At the GW (G0W0@HSE06) level, LaPdScSe3 (P21/m) shows a quasi-particle pole strength at the valence band top of 0.75 and a Z_CBM of 0.77. According to GW (G0W0@r2SCAN), C1 La1 O1 (C2/m) has a quasi-particle pole strength at the valence band top of 0.76 and a Z_CBM of 0.81. At the GW (G0W0@r2SCAN) level, Ag1 Al2 Cu1 S4 (I4̄2m) shows a quasi-particle pole strength at the valence band top of 0.73 and a Z_CBM of 0.80. At the GW (G0W0@HSE06) level, Cu1 Ga1 Hg2 Se4 (I4̄) shows a quasi-particle pole strength at the valence band top of 0.71 and a Z_CBM of 0.75. At the GW (G0W0@r2SCAN) level, Ga1 Ni2 Sb1 Ti2 (I4̄2d) shows a quasi-particle pole strength at the valence band top of 0.71 and a Z_CBM of 0.69. At the GW (G0W0@r2SCAN) level, hexagonal La₂O₃ (P3̄m1) shows a quasi-particle pole strength at the valence band top of 0.76 and a Z_CBM of 0.82. At the GW (G0W0@r2SCAN) level, Sr2Cu2HfS5 (C2/m) shows a quasi-particle pole strength at the valence band top of 0.72 and a Z_CBM of 0.76. According to GW (G0W0@r2SCAN), pyrite-type RuS₂ (Pa3̄) has a quasi-particle pole strength at the valence band top of 0.74 and a Z_CBM of 0.79. At the GW (G0W0@r2SCAN) level, kesterite Cu₂ZnSnS₄ shows a quasi-particle pole strength at the valence band top of 0.67 and a Z_CBM of 0.73. At the GW (G0W0@r2SCAN) level, Cu3 Mg2 O6 Sb1 (R3̄c) shows a quasi-particle pole strength at the valence band top of 0.69 and a Z_CBM of 0.76. At the GW (G0W0@r2SCAN) level, AgC₁₂N₂H₈Cl (C2) shows a quasi-particle pole strength at the valence band top of 0.76 and a Z_CBM of 0.79. At the GW (G0W0@r2SCAN) level, Cd7 Hg1 Te8 (F4̄3m) shows a quasi-particle pole strength at the valence band top of 0.76, a Z_CBM of 0.78 and a calculated band-gap energy (incl. SOC) of 1.19 eV. At the GW (G0W0@r2SCAN) level, LaYO3 (Imma) shows a quasi-particle pole strength at the valence band top of 0.76 and a Z_CBM of 0.82. According to GW (G0W0@r2SCAN), Al1 Ga7 O12 (P1̄) has a quasi-particle pole strength at the valence band top of 0.79, a Z_CBM of 0.85 and a calculated band-gap energy (incl. SOC) of 5.17 eV. According to GW (G0W0@r2SCAN), InGa7N8 (Cm) has a quasi-particle pole strength at the valence band top of 0.78, a Z_CBM of 0.81 and a calculated band-gap energy (incl. SOC) of 2.90 eV. According to GW (G0W0@r2SCAN), La2 O7 Si2 (P2₁/c) has a quasi-particle pole strength at the valence band top of 0.78 and a Z_CBM of 0.84. At the GW (G0W0@r2SCAN) level, Lu3 O6 Sc1 (R3̄) shows a quasi-particle pole strength at the valence band top of 0.78 and a Z_CBM of 0.84. At the GW (G0W0@r2SCAN) level, Ag2 Ge1 S3 (Cc) shows a quasi-particle pole strength at the valence band top of 0.75 and a Z_CBM of 0.78. At the GW (G0W0@r2SCAN) level, Al1 Cu1 S1 Se1 (Cc) shows a quasi-particle pole strength at the valence band top of 0.72 and a Z_CBM of 0.80. At the GW (G0W0@r2SCAN) level, Ce1 O4 Sr2 (Pbam) shows a quasi-particle pole strength at the valence band top of 0.73 and a Z_CBM of 0.60. According to GW (G0W0@r2SCAN), Ag1 Cd1 Cu1 S4 Si1 (I4̄) has a quasi-particle pole strength at the valence band top of 0.73 and a Z_CBM of 0.80. According to GW (G0W0@r2SCAN), Lu1 O4 Y1 (Cm) has a quasi-particle pole strength at the valence band top of 0.78 and a Z_CBM of 0.81. At the GW (G0W0@HSE06) level, Al1 Cu1 Hg2 Se4 (I4̄) shows a quasi-particle pole strength at the valence band top of 0.74 and a Z_CBM of 0.79. According to GW (G0W0@HSE06), As2 Cu1 Ga3 Se2 (P4̄m2) has a quasi-particle pole strength at the valence band top of 0.76 and a Z_CBM of 0.80.